Relaxed structures from a DFT study of an O vacancy near the interface of amorphous La2O3 on amorphous SiO2

They can include metastable forms and reference structures, such as a clean host or a free molecule. Learned potentials proposed many of the starting structures, and made any amorphous part.

A periodic cell (La72O247Si70), relaxed in HSE06:
389
Lattice="11 11 0 -11 11 0 0 0 26.0342" pbc="T T T"
O 4.399 5.885 0.035
Si 1.403 3.777 0.069
O -5.546 8.154 0.123
Si 1.339 14.637 0.144
O 1.18 16.206 0.075
O 5.595 8.183 0.246
O 1.058 19.143 0.152
O 0.926 8.131 0.257
La -9.703 11.669 0.418
O 7.367 10.8 0.469
La 1.192 11.55 0.485
Si -2.168 9.934 0.634
O -3.691 10.444 0.559
La -2.214 13.603 0.581
La -0.456 6.2 0.734
La -2.306 2.989 0.786
O 9.904 11.459 0.804
O 2.739 3.259 0.879
O 0.081 3.378 0.915
O -1.163 11.195 0.886
O 0.129 13.861 0.897
O 2.752 14.229 0.899
La -0.513 17.517 0.882
O -7.978 10.22 0.992
O 2.999 10.143 1.09
La 2.916 7.456 1.436
La 3.075 18.543 1.384
O 6.194 14.478 1.545
O -4.908 14.604 1.619
O -2.041 8.979 1.96
O -5.688 11.286 2.132
O -2.026 5.035 2.258
O 5.347 10.895 2.297
O 1.108 6.26 2.504
La 7.156 9.215 2.458
O -1.602 19.626 2.526
O 1.254 17.699 2.613
La -4.438 9.274 2.674
O -1.801 16.521 2.678
La -4.331 16.617 2.732
La -4.35 5.522 2.825
O -9.829 11.587 2.825
O -2.427 13.129 2.826
O 1.123 11.481 2.946
O 8.595 13.097 2.894
O 4.296 16.965 2.873
O 4.277 6.046 2.951
La 2.826 4.266 3.235
O -6.849 8.761 3.21
La 2.779 15.303 3.245
La -7.697 10.915 3.308
La 9.992 10.981 3.319
La 3.224 10.737 3.413
La -1.128 11.014 3.416
La -4.683 12.97 3.415
O 2.814 8.473 3.533
La 6.363 12.745 3.453
O 6.479 7.683 4.087
O -4.361 7.49 4.234
O -7.292 13.327 4.156
O 3.652 13.335 4.154
La -0.29 18.392 4.233
La -1.346 3.916 4.25
O 7.709 10.528 4.273
La -1.459 14.935 4.337
La 0.226 7.384 4.381
O -3.404 10.442 4.365
O -4.079 4.145 4.508
O -4.106 15.304 4.468
O 1.053 4.021 4.736
O 0.955 15.036 4.69
O -0.652 1.709 5.024
La -6.843 7.34 5.027
La 4.145 7.323 5.015
O -0.734 12.661 5.077
O -0.746 9.296 5.169
O -0.649 20.45 5.263
La 1.584 1.82 5.492
La 1.547 12.856 5.456
O 3.669 5.123 5.624
O -1.129 5.889 5.623
O 3.63 16.099 5.564
O -8.313 10.705 5.689
O 6.418 12.679 5.73
O -4.497 12.832 5.704
O -1.172 16.819 5.786
O 1.723 18.487 5.846
O 2.703 10.787 5.858
La -3.2 8.574 6.023
O 1.732 7.447 6.106
La 7.603 8.668 6.065
La 5.37 14.647 6.237
La -5.566 14.739 6.308
La 8.557 12.032 6.364
La -2.523 12.045 6.458
La 1.488 16.3 6.749
La 1.583 5.2 6.857
O -5.643 8.2 6.921
O 5.385 8.32 6.862
La 1.169 20.542 6.893
La 1.198 9.619 7.043
O 1.633 13.875 7.543
O 1.69 2.814 7.579
O -2.173 3.055 7.598
O -3.543 10.35 7.624
O 7.435 10.438 7.621
O -2.206 14.092 7.645
La -6.028 10.342 7.844
La -2.152 5.605 7.893
La 4.943 10.462 7.862
O -0.405 11.257 7.94
O 10.575 11.294 7.915
O -2.166 7.888 8.044
La -2.173 16.67 7.958
O -2.249 18.961 7.986
O -4.713 4.917 8.065
O -4.693 16.011 8.108
O -5.862 13.05 8.314
O 5.07 13.006 8.32
O -8.2 9.733 8.546
O -0.007 5.197 8.609
O 2.815 9.681 8.601
O -0.001 16.283 8.606
O 2.967 16.412 8.803
O 2.986 5.344 8.855
La -0.303 2.557 9.002
La -0.309 13.603 9.001
La -6.099 6.778 9.064
La 4.873 6.83 9.113
La 9.275 9.878 9.24
La -1.723 9.849 9.275
La -7.745 13.851 9.347
La -3.898 13.946 9.335
La 3.216 13.941 9.299
La 7.094 13.898 9.267
O -5.754 9.129 9.791
O 5.29 9.143 9.787
O -2.547 4.622 10.146
O -2.067 12.414 10.112
O 8.939 12.397 10.11
O -2.511 15.639 10.21
La 1.233 5.884 10.48
La 1.215 16.955 10.459
O 0.192 8.859 10.619
O 1.172 14.61 10.633
O 0.193 19.771 10.592
O 1.184 3.566 10.655
La -8.372 9.717 10.802
O -8.426 12.129 10.805
O 2.551 12.16 10.756
La 2.61 9.748 10.855
O 3.183 7.234 11.106
O 3.185 18.24 11.12
O -4.908 6.607 11.174
O 6.079 6.609 11.177
O 8.456 9.848 11.476
O -2.554 9.856 11.498
O -6.825 14.748 11.493
O 4.161 14.757 11.474
O -4.467 13.351 11.615
O 6.521 13.352 11.564
La -4.672 8.885 11.763
La 6.338 8.889 11.762
La -2.996 5.369 12.15
La -2.984 16.364 12.208
La -2.423 12.181 12.29
La 8.556 12.18 12.279
O 4.703 10.472 12.441
Si -5.628 14.129 12.415
Si 5.369 14.131 12.377
La 2.007 2.51 12.502
O -6.28 10.477 12.454
La 2.008 13.537 12.466
O -0.35 6.256 12.614
O -0.352 17.257 12.631
La -0.727 8.779 12.713
La -0.726 19.77 12.688
La 4.26 6.082 12.78
La 4.26 17.088 12.777
O 0.049 1.461 13.08
O 1.917 5.023 13.099
O -9.478 9.702 13.115
O 1.536 9.7 13.137
O 0.077 12.463 13.088
O 1.914 16.021 13.127
O -5.036 15.407 13.195
O 5.97 15.404 13.158
O -2.152 3.388 13.26
O 4.577 13.038 13.344
O -2.159 14.378 13.307
O -2.825 7.612 13.399
O -6.436 13.042 13.369
O -2.828 18.597 13.389
Si -6.322 11.438 13.718
Si 4.687 11.437 13.704
Si 0.573 5.61 13.783
Si 0.569 16.613 13.803
O -5.321 7.69 13.932
O 5.674 7.659 13.93
O 9.51 10.705 14.043
O -1.459 10.71 14.055
Si -0.391 0.783 14.495
O -7.708 11.215 14.532
O 3.321 11.207 14.547
Si -0.357 11.788 14.507
Si 7.125 7.712 14.63
Si -3.872 7.756 14.637
Si -8.97 10.184 14.552
Si 2.056 10.18 14.571
O -4.957 11.287 14.612
O 6.073 11.266 14.572
Si -1.523 3.507 14.729
O -0.221 4.495 14.666
O -0.242 15.517 14.695
O 0.989 6.819 14.844
Si -1.518 14.499 14.772
O 0.98 17.825 14.865
O -1.055 2.057 15.317
O -10.15 11.06 15.283
O 0.879 11.059 15.3
O -1.007 13.057 15.337
O 3.525 6.279 15.414
O -8.474 8.87 15.384
O 2.549 8.855 15.387
O 7.343 9.114 15.424
O -3.648 9.166 15.43
O 3.525 17.304 15.386
O -2.679 4.135 15.695
O -3.574 6.606 15.747
Si 2.246 7.315 15.727
O -3.566 17.551 15.724
Si 2.244 18.328 15.729
O -2.68 15.082 15.762
Si 6.674 10.494 15.881
Si -4.302 10.55 15.912
O -5.324 15.719 16.214
O 5.68 15.737 16.155
Si -3.736 5.143 16.383
Si -3.734 16.115 16.425
Si 4.24 5.339 16.597
O 7.768 11.403 16.649
O -3.216 11.53 16.611
Si 4.257 16.372 16.562
O 3.138 4.199 16.934
O 5.434 10.212 16.88
O 3.154 15.243 16.928
O -5.485 10.263 16.972
O 2.068 7.255 17.334
O 2.105 18.26 17.342
O 0.974 2.781 17.715
O 0.957 13.87 17.72
O 4.517 17.382 17.794
O 4.453 6.333 17.853
O -3.388 5.147 17.978
Si 8.252 12.13 18.002
Si -2.731 12.186 18.009
O -3.386 16.166 18.017
O -1.138 1.277 18.111
O -1.126 12.362 18.121
O 7.561 13.582 18.145
Si 2.386 14.488 18.139
Si 2.375 3.453 18.156
O -3.441 13.611 18.305
Si 3.309 7.358 18.389
Si 5.159 9.824 18.416
Si 3.368 18.38 18.371
O 3.899 8.836 18.488
O -7.089 8.873 18.476
Si -5.813 9.848 18.49
O 3.389 13.32 18.613
Si -0.255 2.484 18.737
O -7.604 13.325 18.678
Si -0.247 13.557 18.77
O -1.228 3.779 18.88
Si -2.848 3.909 18.872
O 6.495 9.116 19.04
O -1.226 14.839 18.963
Si -2.849 14.971 18.981
O -4.529 9.09 19.161
O -3.16 11.25 19.223
O 4.79 11.161 19.242
O 1.913 4.498 19.311
O -6.198 11.173 19.329
O 7.785 11.328 19.311
O 1.975 15.512 19.328
O 2.831 6.871 19.822
Si 3.726 12.24 19.764
Si -7.262 12.258 19.842
O 2.96 17.854 19.811
Si -3.385 9.886 20.005
Si 7.579 9.89 19.971
O 0.337 2.11 20.205
O -1.952 9.162 20.225
O 9.038 9.211 20.162
O 2.388 11.473 20.236
O 0.388 13.162 20.218
O -8.609 11.483 20.292
O -3.363 3.997 20.396
Si 2.436 5.461 20.491
O -3.341 15.18 20.503
Si 2.516 16.471 20.498
O 4.358 13.072 21.001
O 0.341 19.198 21.049
O 3.724 4.726 21.094
O 0.004 10.791 21.148
Si -9.938 11.96 21.098
Si 1.086 11.968 21.076
O -6.635 13.116 21.067
O 3.766 15.698 21.136
O 0.334 8.204 21.169
O -0.013 21.772 21.236
Si -0.756 9.386 21.317
Si -0.768 20.35 21.268
O 6.855 10.087 21.391
O -4.037 10.251 21.417
O 1.387 5.869 21.662
O 1.475 16.93 21.652
Si 4.355 14.416 21.888
Si -6.652 14.496 21.909
Si -3.59 3.74 21.966
O -8.143 8.15 22.061
Si -3.604 14.839 22.071
Si 1.357 18.497 22.099
Si 1.306 7.413 22.19
O 2.845 7.98 22.198
O 5.838 14.795 22.325
O -5.199 14.963 22.369
O -9.391 12.521 22.512
O 1.652 12.458 22.514
O 7.937 13.286 22.468
O -3.128 13.37 22.478
O -1.479 20.159 22.693
O -2.921 4.903 22.827
O -1.432 9.377 22.769
O -6.19 9.714 22.912
Si 6.311 9.995 22.872
Si -4.622 10.137 22.882
O 4.75 9.602 23.013
O -2.916 15.966 23.013
Si -7.111 8.427 23.256
O 3.539 14.166 23.265
O -7.523 14.271 23.263
Si 3.858 8.295 23.395
O -6.138 7.206 23.642
O 6.372 11.438 23.599
O 0.846 18.755 23.603
O 0.791 7.653 23.699
O 7.167 8.917 23.718
O -3.828 9.002 23.718
O -4.58 11.522 23.684
O -2.09 7.052 23.838
O 4.906 7.147 23.804
Si 2.464 13.03 23.804
Si -8.553 13.091 23.78
Si -2.261 8.642 23.919
Si 7.499 12.601 23.881
Si -3.256 12.606 23.991
Si -2.255 19.604 23.967
Si -2.809 5.664 24.242
O -2.028 18.046 24.28
O 8.796 11.873 24.536
Si -2.774 16.602 24.488
O -7.954 8.774 24.599
O -10.111 10.309 24.641
O 3.004 8.613 24.742
O 0.925 10.237 24.654
O 1.382 13.821 24.72
O 1.336 2.791 24.75
Si 1.308 8.727 24.849
O 3.334 12.122 24.813
O -7.658 12.178 24.755
Si 1.369 19.815 24.771
O 6.889 13.625 24.938
O -4.257 5.984 24.952
O -4.13 13.646 24.989
Si -5.62 6.873 25.168
O -4.237 16.934 25.159
O -1.941 4.898 25.329
Si 5.43 6.87 25.339
O 9.21 9.34 25.318
O -1.745 9.038 25.379
O -1.942 15.826 25.598
O 1.429 5.329 25.779
Si 8.821 10.839 25.831
La -6.08 14.635 25.754
La 4.858 14.61 25.787
La -6.066 10.605 25.867
O 4.349 16.849 25.867
La 4.863 10.541 26.006
